Formula & Symmetry & Method & Bulk modulus [GPa] \\
\hline
Cu6 Pd5 Pt1 & Cmmm & DFT (PBEsol) & 192 \\
C4 Mo1 Nb1 Ti2 & R$\bar{3}$m & DFT (PBEsol) & 304 \\
Co5 Ni6 Pt2 Rh3 & C2 & SevenNet-0 (machine-learned potential) & 220 \\
MgMnIn4Se5S3 & P1 & PET-OMat-S (machine-learned potential) & 53 \\
Mg4 Zr5 & I4/mmm & EAM (force field) & 103 \\
FePtAu4 & C2/m & EAM (force field) & 179 \\
Al2 O6 Sc1 Y1 & Pmn2$_1$ & DFT (PBEsol) & 211 \\
Hf4 Mg1 Zr5 & P4/mmm & DFT (PBEsol) & 88 \\
C3 N4 Nb4 Ta3 & P3m1 & PET-OMat-S (machine-learned potential) & 302 \\
Al3 Ce1 In5 Pd2 & Cm & PET-OMat-S (machine-learned potential) & 68 \\
Ca1 Ga3 In1 Ti2 & Fmm2 & DFT (PBEsol) & 86 \\
Co3 Ge2 Ni1 Si2 Ti2 & C2 & PET-OMat-S (machine-learned potential) & 161 \\
O4 Sb1 Sc1 & P2$_1$/c & SevenNet-l3i5 (machine-learned potential) & 171 \\
Ca2 Ge4 Pt3 Zr1 & P$\bar{4}$m2 & MACE-MPA-0 (machine-learned potential) & 92 \\
S2 Sb4 Se1 Te3 & Cm & PET-OMAD-S+D3(BJ) (machine-learned potential) & 49 \\
Na2CrO4 & I-42m & DFT (PBEsol) & 27 \\